DFT results

Formula  Symmetry  System  Method  Work function Φ [eV]
(40-1) MnCr2Se6 surface  C2/m  top layer Se, then Se, Cr, Se and Cr  r2SCAN+rVV10  5.80
(101) ErZn12 surface  I4/mmm  top layer Zn, then ErZn4  DFT (r2SCAN)  4.10
(103) Ni7Ge4 surface  Imm2  top layer Ge, then Ni7Ge3  DFT (r2SCAN)  4.91
TiCoAs  Pnma  (100) surface, ending in Ti over Co  DFT (r2SCAN)  3.10
(0001) Yb2Sn surface  P63/mmc  top layer a half-occupied layer of Yb, then YbSn  DFT (r2SCAN)  2.38
Ca3Ni4Si4  I-43m  (211) surface, ending in NiSi (out of CaNiSi) over 2 Ni  DFT (r2SCAN)  3.96
(10-11) Sr2Ni3CuSi2 surface  P3m1  top layer a half-occupied layer of Ni, then Cu  DFT (r2SCAN)  3.21
V7S8  P-1  (-221) surface, ending in V7S8 over V7S8  DFT (r2SCAN)  4.68
(11-20) V3AsTe3 surface  P63/m  top layer Te, then Te, VTe and V  DFT (r2SCAN)  5.22
(110) Nb6RhPd surface  Pm-3  top layer 2 Nb, then 2 Nb and 2 Nb  DFT (r2SCAN)  3.78
(10-10) SrPd2Cu3 surface  P6/mmm  top layer Pd, then 2 Cu  DFT (r2SCAN)  4.87
(100) YPt3B surface  P4mm  top layer Pt2B, then YPt  DFT (r2SCAN)  5.18
(111) antiperovskite Mn3RhN surface  Pm-3m  top layer Mn3Rh, then N  DFT (r2SCAN)  4.50
(201) Pu2Pt2In surface  P4/mbm  top layer Pt, then Pu  DFT (r2SCAN)  3.30
(100) Fe3NiAl4 surface  P4/mmm  top layer Fe3Ni, then 4 Al  DFT (r2SCAN)  4.02
PrV2Al20  Fd-3m  (111) surface, ending in 3 Al over VAl3  DFT (r2SCAN)  4.35
HfRh4Zn2Si  P4/mmm  (100) surface, ending in Rh2ZnSi over HfRh2Zn  DFT (r2SCAN)  4.82
La2InBi5  Cmmm  (010) surface, ending in InBi3 over La  r2SCAN+rVV10  4.42
(100) Sc5Co4Ni surface  P4/mmm  top layer 2 Co (out of Co4Ni), then 5 Sc  DFT (r2SCAN)  3.72
(101) Tm3Fe4Ge4 surface  Immm  top layer Tm, then Ge  DFT (r2SCAN)  3.45
(100) La2NiGa12 surface  P4/nbm  top layer 2 Ga, then 4 Ga  DFT (r2SCAN)  4.39
(001) CaGa4 surface  C2/m  top layer Ca, then Ga  DFT (r2SCAN)  2.60
(110) erbium dialuminide surface  Fd-3m  top layer Al, then ErAl  DFT (r2SCAN)  4.39
CaY2Cu3  P4/mmm  (001) surface, ending in Ca over Cu  DFT (r2SCAN)  3.26
(100) UPt4Au surface  F-43m  top layer a half-occupied layer of Au, then 2 Pt  DFT (r2SCAN)  5.05
FeGa5  I4/mcm  (110) surface, ending in Ga over FeGa  DFT (r2SCAN)  4.24
(11-20) CoAl6Si2 surface  P-62m  top layer Al, then 2 Al and CoSi2  DFT (r2SCAN)  3.76
(10-10) Y3Zr3CuTe2 surface  P-62m  top layer Y, then Te  DFT (r2SCAN)  3.12
(011) BaAg2In5 surface  Immm  top layer Ba, then In  DFT (r2SCAN)  2.23
Sr2ZnAl  R3m  (0001) surface, ending in Sr over ZnAl  r2SCAN+rVV10  2.63
Ni3Cu  P4/mmm  (001) surface, ending in Ni over Ni and Ni  DFT (r2SCAN)  4.93
(111) Gd3ScO surface  Pm-3m  top layer Gd3Sc, then O  DFT (r2SCAN)  3.61